DFT results

monoclinic zirconia in P2$_{1}$/c, monoclinic, V$_{O}$–Cl$_{O}$ complex, lowest-energy configuration for each charge state by DD-r2SCAN (remark: the supercell may bias an open shell's anisotropy; not checked against measurements) => dΔE_f/dε for (001) in-plane biaxial strain (positive in tension), q = +2, ε$_{F}$ = 0 at the VBM -153 meV/%, first derivative of the defect formation energy with respect to tensile strain, [100] uniaxial stress, q = +2, Fermi level pinned at the top of the valence band 46 meV/%
gaseous Mo(CO)2(PF3), name: dicarbonyl(trifluorophosphine)molybdenum by binary-encounter-Bethe (BEB) theory on Hartree-Fock orbitals with an ωB97M-V threshold (remark: not checked against measurements; Hartree-Fock's electronic state may differ from DFT's) => total electron-impact ionization cross section at the peak 15.9 Å², electron kinetic energy at the ionisation cross-section peak (E$_{peak}$) 92 eV
homogeneous gas reaction in which IrCl(CO)$_{3}$ and Al(CH$_{3}$)$_{3}$ swap ligands to yield Ir(CH$_{3}$)(CO)$_{3}$ and Al(CH$_{3}$)$_{2}$Cl by CCSD(T)//ωB97X-D3(BJ) (remark: not checked against measurements) => enthalpy change of the reaction at 298 K -57.1 kJ mol⁻¹
Al(CH3)Cl2 adsorbed on Al-terminated γ-TiAl(110) by detailed balance with unit sticking on r2SCAN+rVV10//rev-vdW-DF2 (remark: the same calculation in rev-vdW-DF2 missed its lab check on binding energies; the slab's lower magnetic state isn't used) => log10 of the desorption rate constant in s⁻¹ at 200 °C -2.0, log10 of the desorption rate constant in s⁻¹ at 300 °C 1.3, log10 of the desorption rate constant in s⁻¹ at 400 °C 3.6
monoclinic ordered Hf$_{0.5}$Zr$_{0.5}$O$_{2}$ in Pc, monoclinic, V$_{Zr}$–W$_{Hf}$ complex, polar orthorhombic phase, Hf and Zr in alternate (001) planes, charge -2, atom: O with 1 W at 1.78 Å and 1 Zr at 2.25 Å, 1.8 Å from the defect by PBEsol ΔSCF on r2SCAN geometries (remark: such values missed their lab check) => O 1s core-level shift relative to the same site in the perfect crystal 0.39 eV, ΔE$_{B}$(O 1s) relative to the perfect-crystal O site average 0.17 eV
Co_Si at the Σ11 (113)[1-10] symmetric tilt grain boundary in CaF2-type CoSi$_{2}$, in place of an silicon atom 1.5 Å from the boundary plane, one antisite atom per 0.94 nm² by DFT-r2SCAN (remark: not checked against measurements) => energy of the segregated solute minus that of the solute on a substitutional site in bulk CoSi$_{2}$ -0.40 eV
isolated neutral Ar–Ar diatomic system, lowest state found, φ defined by V(r) = (Z_1Z_2e²/4πε_0r)φ(r) by scalar-relativistic r2SCAN (remark: this method missed its lab check on noble gases' repulsion below 80 eV) => screening function of the repulsive pair potential at 1.6 Å 0.00531, screening function of the repulsive pair potential at 1.8 Å 0.00327, screening function of the repulsive pair potential at 2 Å 0.00192, screening function of the repulsive pair potential at 2.2 Å 0.00107, screening function of the repulsive pair potential at 2.4 Å 0.000577, screening function of the repulsive pair potential at 2.6 Å 0.000297
previously adsorbate-free noncrystalline HfO$_{2}$ surface in which 7.5 oxygen atoms per nm² have been exchanged for sulfur, A = 1.20 nm² per surface cell by r2SCAN+rVV10 (remark: a rebuilt layer, which a real surface needn't reach; one patch of a glass that a learned potential made; the slab may be too thin) => HOMO level of the slab's upper half relative to vacuum -7.06 eV, conduction band minimum of the slab's upper half relative to vacuum -4.18 eV
attack of H$_{3}$PO$_{4}$(aq) that breaks the Si–N bond of Si(NH$_{2}$)$_{3}$-NHSi(NH$_{2}$)$_{3}$ (a cluster representing silicon nitride), 3 additional explicit H₂O, etchant at 1 mol L⁻¹, associative reaction path by PBE0-D3(BJ)/SMD//B3LYP-D4 (remark: this method missed its lab check; the change with temperature is unreliable; probably overstates the barrier, as another protonated group would leave first; ωB97M-V's Si-N barriers are far below those from measured etch rates) => log10 of the Eyring rate constant per bond (s⁻¹) at 80 °C and 1 M etchant 8.8, log10 of the Eyring rate constant per bond (s⁻¹) at 160 °C and 1 M etchant 9.5
amorphous In-Ga oxide (In:Ga = 1:1), In atom (bonded to 6 O; 3.79 Å from the defect) at an O vacancy holding two H (charge +2; as one H on metal and a hydroxyl; the missing O was bonded to 2 In and 1 Ga; nearest metals Ga at 1.9 Å, In at 2.3 Å, In at 2.3 Å, Ga at 3.6 Å and In at 3.7 Å) by DFT-r2SCAN (remark: not checked against measurements; a learned potential made the glass; without the cell's charged background, about 0.2 eV higher per unit of positive charge; with the core hole its sign may differ) => In 1s BE shift (initial state only) vs. mean In BE of the defect-free film 0.66 eV, In 1s BE shift (initial state only, same atom, defective minus pristine) 0.10 eV
gas-phase dissociative ionization e⁻ + GeCl3(NMe2) → GeCl2(NMe2) + Cl⁺ + 2 e⁻ by B2GP-PLYP-D3(BJ)//ωB97X-D3(BJ) (remark: not checked against measurements) => reaction threshold energy from thermochemistry at 0 K 16.64 eV
the reaction CH3C(O)CHCCH2* → CH3C(CH)O* + CH2C* on Si-terminated NiSi2(111) by RPBE//rev-vdW-DF2 (remark: not checked against measurements) => ΔE of reaction with adsorbates at infinite separation 0.47 eV
molybdenum–iodine neutral-atom pair in isolation, lowest state found, E(AB) − E(A) − E(B) by scalar-relativistic ωB97M-V (remark: not checked against measurements) => potential energy of interaction with the atoms 0.8 Å apart 636.4 eV, potential energy of interaction with the atoms 0.9 Å apart 405.5 eV, potential energy of interaction with the atoms 1 Å apart 267.3 eV, potential energy of interaction with the atoms 1.1 Å apart 178.9 eV, potential energy of interaction with the atoms 1.2 Å apart 120.6 eV, potential energy of interaction with the atoms 1.3 Å apart 82.09 eV
Cu3Au in Pm-3m, slip by 1/2[1-10] on (111), between atomic planes 2.16 Å apart by RPBE on r2SCAN geometries (remark: not checked against measurements) => unstable stacking fault energy γ$_{usf}$ with relaxation only normal to the slip plane 428 mJ/m², γ-surface energy at the full slip vector, atoms relaxed only perpendicular to the slip plane 101 mJ/m²
the gas-phase dissociative electron attachment e⁻ + PhPO3H2 → Ph + PO(OH)2⁻, parent molecule: phenylphosphonic acid by ωB97M-V//ωB97X-D3(BJ) (remark: not checked against measurements) => reaction threshold energy from thermochemistry at 0 K 1.94 eV
hexagonal gallium nitride, point defect N$_{Ga}$, N↑ − N↓ equivalent to 1 μB at q = -1 and 2 μB at q = -2 by DFT-r2SCAN (remark: the spin is unsure; such values missed their lab check) => free-to-bound emission linewidth at 0 K (hole capture in charge state -2) 0.39 eV
non-crystalline In$_{2}$O$_{3}$, In atom (with a share of the trapped electrons; neighbours O at 2.18, 2.20, 2.25 and 2.29 Å; nearest metal In at 2.93 Å; 4.2 Å from the defect) at interstitial H (charge -1; as a hydroxyl; nearest metals In at 2.6 Å, In at 2.7 Å, In at 3.0 Å, In at 3.2 Å and In at 3.2 Å) by LAK on r2SCAN geometries (remark: such values missed their lab check, which had only other elements; a learned potential made the glass; it may ionize in a larger cell; metals trap two of the electrons, and in HSE06 such forms are almost never as stable as charge +1; includes a lasting rearrangement of the glass; the sign means little, as η is near 1) => ¹¹⁵In C_Q -152 MHz, quadrupolar asymmetry parameter η$_{Q}$ 0.90
alpha-Ga2O3 in R-3c, Gd on Ga's site by DD-RSH-CAM => r$_{min}$(Gd–O), charge state q = +2 2.08 Å, Gd off-site displacement, q = +2 0.55 Å, r$_{min}$(Gd–O), charge state q = +1 2.14 Å, Gd off-site displacement, q = +1 0.35 Å, r$_{min}$(Gd–O), charge state q = 0 2.13 Å, Gd off-site displacement, q = 0 0.29 Å
bare a-InGaZnO$_{4}$, surface O atom (bonded to Zn, In and Ga; 2.3 Å below the adsorbate-free surface's top heavy atom) beside intact adsorbed SiMe3(NHSiMe3), at a coverage of 0.86/nm² by r2SCAN on r2SCAN+rVV10 geometries (remark: one small patch, and a learned potential made the glass; a bond of the surface opens) => ground-state QTAIM charge of O -1.27 e, atoms-in-molecules (AIM) charge on O with the core vacancy present and its charge counted -0.81 e
dissociation step *CH$_{2}$NH$_{2}$ → *CH$_{2}$ + *NH$_{2}$ on the (111) facet of Ir by optB88-vdW//rev-vdW-DF2 (remark: not checked against measurements) => ΔE of reaction with adsorbates at infinite separation 0.34 eV
elementary step AlH$_{3}$* → AlH$_{2}$* + H* at the Al/Co-terminated (110) surface of CoAl by optB88-vdW//rev-vdW-DF2 (remark: this method puts whole depositions too far uphill) => ΔE of reaction with adsorbates at infinite separation -0.16 eV
gas-phase ion-pair formation e⁻ + NEt → C2H5⁻ + N⁺ + e⁻, parent molecule: ethylnitrene by r2SCAN-D4//ωB97X-D3(BJ) (remark: not checked against measurements) => reaction threshold energy from thermochemistry at 0 K 18.31 eV
amorphous In-Ga-Zn oxide (In:Ga:Zn = 4:2:3), O atom (bonded to 2 In and 2 Zn; 3.63 Å from the defect) at interstitial H (charge -1; as a hydroxyl; nearest metals Zn at 2.4 Å, In at 2.6 Å, In at 2.6 Å, In at 3.0 Å and In at 3.0 Å) by DFT-r2SCAN (remark: not checked against measurements; a learned potential made the glass; it may ionize in a larger cell; metals trap two of the electrons, and in HSE06 such forms are almost never as stable as charge +1; includes a lasting rearrangement of the glass; without the cell's charged background, about 0.2 eV higher per unit of positive charge; with the core hole its sign may differ) => O 1s BE shift (initial state only) vs. mean O BE of the defect-free film 0.13 eV, O 1s BE shift (initial state only, same atom, defective minus pristine) -0.05 eV
cubic C (carbon) in Fd-3m, cubic, point defect O$_{C}$, -2 charge state, excluding phonon scattering by free carriers by PBEsol (partly with r2SCAN force constants) + T-matrix and Boltzmann transport (remark: the same calculation in r2SCAN missed its lab check on dopants that give free carriers; from a small supercell, whose images affect the defect strongly) => lattice thermal conductivity at 300 K for a defect concentration of 1 × 10¹⁷ cm⁻³ 2300 W m⁻¹ K⁻¹, lattice thermal conductivity κ$_{L}$ (300 K, 1e18 defects/cm³) 2180 W m⁻¹ K⁻¹, κ$_{ph}$ (T = 300 K, n$_{def}$ = 1 × 10¹⁹ cm⁻³) 1560 W m⁻¹ K⁻¹, 300 K lattice thermal conductivity at a defect density of 1E20 cm-3 671 W m⁻¹ K⁻¹, lattice thermal conductivity at 300 K for a defect concentration of 1 × 10²¹ cm⁻³ 247 W m⁻¹ K⁻¹